Calculated properties

rev-vdW-DF2 gives the Ta(CH3)3Cl adsorbate on an ε-TaN(10-11) slab with N termination (remark: some starts fell apart, so it may be short-lived) a C–H bond distance in the adsorbate of 1.15 Å and a Ta–Cl bond distance in the adsorbate of 2.52 Å.
HSE06-D3(BJ)//r2SCAN+rVV10 with a CCSD(T) cluster correction predicts that the reaction SiH3Cl(g) → SiH3* + Cl* (dissociative adsorption) at the two atoms of one dimer (bare Si and bare Si) on otherwise hydrogen-terminated Si(001) 2x1 surface (2.36 nm² cell) (remark: not checked against measurements) has an adsorption energy before reaction (negative if bound) of -0.48 eV and a ΔE_rxn from the separated reactants to the product of -2.46 eV.
transition-state theory on ωB97M(2)//PBE0-D3(BJ) predicts that the gas-phase reaction InH2(OEt) → InH2(OH) + C2H4 (remark: not checked against measurements) has a log10(k∞/s⁻¹) at 200 °C of -15.0, a log10(k∞/s⁻¹) at 300 °C of -10.0 and a log10(k∞/s⁻¹) at 400 °C of -6.5.
LAK on r2SCAN geometries predicts that an In atom (neighbours O at 2.05, 2.06, 2.18, 2.19 and 2.30 Å; nearest metal Zn at 3.07 Å; 3.55 Å from the defect) at interstitial H (charge 0; as H on metal; nearest metals Zn at 1.7 Å, Zn at 2.0 Å, Zn at 3.0 Å, Zn at 3.2 Å and In at 3.3 Å) in amorphous oxide with a metal composition of In:Ga:Zn = 1:1:4 (remark: a learned potential made the glass; the structure isn't a minimum in HSE06; the isotropic part lacks core polarization; this form is never the stable one in HSE06) has an A_iso(¹¹⁵In) of -25.8 MHz, a ¹¹⁵In A-tensor principal value (smallest by absolute value) of -25.0 MHz, a ¹¹⁵In hyperfine coupling tensor principal component (intermediate in magnitude) of -26.0 MHz and an A_max(¹¹⁵In) (hyperfine principal value of largest magnitude) of -26.4 MHz.
RPBE gives a lone Ru adatom on an Mg-doped Ru(0001) surface (1/4 of top-layer sites substituted) (remark: not checked against measurements; the added element's arrangement is assumed) an activation energy for adatom hopping along the easiest direction of 1.716 eV and an activation barrier for atomic exchange between the adatom and the surface layer of 2.297 eV.
DFT-r2SCAN gives a vacancy on the Sc sublattice next to a N dopant on an O site in C-type O3Sc2 (charge +2, C1 symmetry, local vibrational mode: the highest of 3) (remark: its lab check passed, but had no case like this) a ν_harm(¹⁵N) − ν_harm(¹⁴N) for isotopic substitution of the defect N of -22.7 cm^-1 and a ¹⁶O → ¹⁸O isotope shift of the harmonic frequency for an O atom 1.26 Å from the defect N atom of -23.7 cm^-1.
ωB97M-V//r2SCAN+rVV10 gives the reaction AcOH → OAc* + H* (by O-H scission, opening one of the surface's Si-N bonds; AcOH = acetic acid) on β-Si3N4(0001) with 6.0 OH and 6.0 NH per nm² (1.50 nm² cell) (remark: not checked against measurements; the slab has a lower form) a reaction energy from the separated reactants to the adsorbed products of 0.66 eV.
r2SCAN+rVV10 with PBEsol's Born charges and ε∞ predicts that rutile TiO2 with 2 Al_Ti and 1 V_O per 8-f.u. cell (lowest arrangement found, stress-free, space group Cm, the ideal rutile cell's axes a ≤ b, single domain at 0 K and fixed strain) (remark: this method missed its lab check; a lower form of the rutile cell exists; undoped rutile TiO2 comes out much too soft) has an average total (electronic + ionic) dielectric constant of 42.0, a static relative permittivity along the a axis of 29.4, a static εr along b of 29.4 and a c-axis static dielectric constant of 67.2.
r2SCAN with HSE06 band edges gives an As dopant on an O site in OZn (remark: this method missed its lab check on levels) a zero-phonon transition energy for hole capture by the q = -1 defect of 2.00 eV, a relaxation energy for hole capture in charge state -1 of 0.52 eV, an average vibrational quantum for hole capture by a center of charge -1 of 49 meV, a lower bound on the electron–phonon coupling strength (Huang–Rhys S) for hole capture at defect charge -1 of 10.7, a classical barrier for nonradiative hole capture in charge state -1 of 1.04 eV and a photoluminescence linewidth at room temperature for recombination of a valence-band hole with the defect in charge state -1 of 0.44 eV.
a collision-limit estimate on ωB97M-V//PBE0-D3(BJ) predicts that the gas-phase reaction In(NH2)2(NMe2) → In(NH2)2 + NMe2 (remark: not checked against measurements) has an upper bound on log10(k∞/s⁻¹) at 200 °C of -7.1, an upper bound on log10(k∞/s⁻¹) at 300 °C of -2.5 and an upper bound on log10(k∞/s⁻¹) at 400 °C of 0.7.
ωB97M-V//ωB97X-D3(BJ) gives gaseous RuH4 (name: ruthenium tetrahydride) an energy change of the cation on relaxation from the neutral geometry (with rearrangement) of -1.03 eV and a negative-ion energy change on relaxing from the neutral's geometry of -0.49 eV.
DFT-HSE06 predicts that an interstitial O2 in amorphous InGaZnO_x (In:Ga:Zn = 1:3:6) (at a site beside a void where it rests at charge 0 as a triplet O2 molecule, with O bonded to no metal, and O bonded to Zn at 2.43 Å) (remark: a learned potential made the glass; not checked against measurements, and a related check on crystals missed; one site in one model) has an effective electron correlation energy (U) of 0.18 eV.
B2GP-PLYP-D3(BJ)//ωB97X-D3(BJ) predicts that the gas-phase DEA channel GeH2(OH) + e⁻ → GeH2⁻ + OH (remark: not checked against measurements) has a thermodynamic threshold energy at 0 K of 2.17 eV.
r2SCAN ΔSCF on r2SCAN+rVV10 geometries predicts that a surface O atom (bonded to 3 Hf, and to Mo of the adsorbate; 0.3 Å below the adsorbate-free surface's top heavy atom) beside intact adsorbed MoF6 on bare monoclinic HfO2(-111) (coverage 0.76 per nm²) (remark: its lab check passed, but had no case like this; at best metastable, as a reacted form is lower) has an initial-state O 1s chemical shift referenced to the substrate signal of 1.84 eV.
r2SCAN + T-matrix and Boltzmann transport gives Pd on C's site in 4H-SiC [P63mc] (4H polytype, hexagonal (h) C site, charge +2, no free-carrier scattering, 1e20 defects/cm³) (remark: this method missed its lab check on dopants that give free carriers; the defect's scattering is probably a little low) a mean inverse phonon lifetime at 2 THz from defect-induced force-constant changes alone of 0.60 ns⁻¹, a mean inverse phonon lifetime at 3 THz from defect-induced force-constant changes alone of 8.7 ns⁻¹, a mean inverse phonon lifetime at 4 THz from defect-induced force-constant changes alone of 400 ns⁻¹, a mean inverse phonon lifetime at 6 THz from defect-induced force-constant changes alone of 33 ns⁻¹, a mean inverse phonon lifetime at 8 THz from defect-induced force-constant changes alone of 76 ns⁻¹ and a mean inverse phonon lifetime at 12 THz from defect-induced force-constant changes alone of 95 ns⁻¹.
DFT-r2SCAN gives an Cu atom inserted into amorphous GeS2 (charge -1, Fermi level at mid-gap, mean over cells' lowest sites) (remark: not checked against measurements; a learned potential made the glass; the guest binds to a flaw of the glass in some cells) a solution energy relative to bulk Cu of -0.37 eV and an incorporation energy relative to an isolated Cu atom of -4.26 eV.
r2SCAN+rVV10 predicts that the reaction O-H* + HfCpCl3 → O-HfCl3* + CpH (HfCpCl3 = trichloro(cyclopentadienyl)hafnium) at a full inhibitor layer of acetic acid (bound by AcOH + OH* → C2H3O2* + H2O; 3.4 per nm²) on a-SiO2 (4.1 OH/nm²) (1.45 nm² cell) (remark: one patch of a glass that a learned potential made; the slab has a lower form) has a qB(reacting O, TS) from Bader charge analysis of -1.48 e, a qB(reacting H, TS) from Bader charge analysis of 0.45 e, a qB(reacting Hf, TS) from Bader charge analysis of 2.52 e and a qB(reacting C, TS) from Bader charge analysis of -0.27 e.
RPBE gives interstitial O at the Σ5 (310)[001] symmetric tilt grain boundary in L12 Al3Sc (one solute atom per 1.06 nm²) (remark: not checked against measurements) a Rice-Wang change in work of separation per solute atom, solute at its most stable site on either fracture surface (negative if embrittling) of -1.13 eV.
r2SCAN+rVV10 gives the ligand transfer F* + Si(CH3)4 → CH3* + SiF(CH3)3, which hands CH3 to a top Hf atom (originally bonded to 6 F) on HfF4(100) surface (1.52 nm² cell) (remark: this method missed its lab check on barriers) an activation barrier relative to the adsorbed state of 1.42 eV, an ETS relative to the separated reactants of 0.83 eV, an Ea,rev (from the adsorbed products) of 1.19 eV and a max_(i<j) (Ej − Ei) along the reaction path, including desorption of 1.42 eV.
r2SCAN+rVV10 gives Co-substituted polar orthorhombic ZrO2 with Co on 9.38% of cation sites and 4.69% of the O sites vacant to compensate it (stress-free, one quasi-random Zr29Co3O61 cell) (remark: not checked against measurements) a ⟨ε∞⟩ of 5.01.
DFT-r2SCAN predicts that polar orthorhombic (Pca21) HfO2 with Ta on 12.5% of the cation sites and N on 6.25% of the anion sites (stress-free, one quasi-random Hf28Ta4O60N4 cell, single domain, axis 1 the long one and 3 along the polarization as counted from fluorite) (remark: not checked against measurements) has an elastic tensor component C11 of 387 GPa, an elastic tensor component C22 of 424 GPa, an elastic tensor component C33 of 425 GPa, an elastic tensor component C23 of 139 GPa, an elastic tensor component C13 of 111 GPa and an elastic tensor component C12 of 143 GPa.
DFT-r2SCAN gives Sc-substituted polar orthorhombic HfO2 with Sc on 6.25% of cation sites and 1.56% of the O sites vacant to compensate it ((111) film at -1% biaxial strain, one quasi-random Hf30Sc2O63 cell, single domain, axis 1 the long one and 3 along the polarization as counted from fluorite) (remark: not checked against measurements) an elastic tensor component C44 of 92 GPa, an elastic tensor component C55 of 92 GPa and an elastic tensor component C66 of 130 GPa.
r2SCAN+rVV10 predicts that tetragonal (P42/nmc) Hf0.5Zr0.5O2 doped with 6.25 at.% Ce (cation basis) (clamped to the polar phase's (111) plane at +1% biaxial strain, in its own lowest orientation, one quasi-random Hf15Zr15Ce2O64 cell) has an effective coordination number of O of 3.3 and a mean bond distance of O to its bonded neighbours of 2.155 Å.
PBE0-D3(BJ)//ωB97X-D3(BJ) gives the product complex of the gas-phase ligand exchange Rh(acac)(cod) + Zn(C2H5)2 → Rh(C2H5)(cod) + Zn(C2H5)(acac) (singlet; acac: acetylacetonate, cod: 1,5-cyclooctadiene) (remark: not checked against measurements) an enthalpy change from the free reactants at 298 K of -74.4 kJ mol⁻¹.